First-principles data

Formula  Space group  Method  Electrons per atom (filled shells, Ac 6d)  Electrons per atom (filled shells, Ac 5f)  Band centre from the valence band top (filled shells, Ac 5f) [eV]  Electrons per atom (filled shells, Sn 5s)  Band centre from the valence band top (filled shells, Sn 5s) [eV]  Electrons per atom (filled shells, Sn 5p)
LiAcSnSe₃  No. 11  r²SCAN+rVV10  1.8  0.4  -2.31  1.9  -5.39  1.7